Simulation summary

According to r²SCAN+rVV10, C7H5CuN3O2 [Pnma] has a max. phonon frequency of 3209 1/cm, a DOS-weighted average phonon frequency ω_av of 975 1/cm, a Debye temp. (from avg. phonon frequency) of 1870 K, a largest frequency gap in the phonon band structure of 1018 1/cm, an E_ZPE of 181.3 meV per atom and a gravimetric heat capacity at constant volume (298 K) of 0.865 kJ/(kg K).
According to DFT (r2SCAN), Li4BiRhO6 [C2] has a max. phonon frequency of 639 1/cm, a frequency of the highest longitudinal optical (LO) mode at the Γ point of 639 1/cm, a DOS-weighted average phonon frequency ω_av of 339 1/cm, a Debye temp. (from avg. phonon frequency) of 650 K, a largest frequency gap in the phonon band structure of 0 1/cm and an E_ZPE of 63.0 meV per atom.